DFT results

compound; symmetry; case; theory; total magnetic moment per cell [Bohr magnetons]; maximum atom-resolved spin moment [Bohr magnetons]
triclinic WMoCuLi2O8; P1; Cu(Li)[0] defect (site 2 of 2), 26 atoms/cell; DFT (r2SCAN); 2; 0.512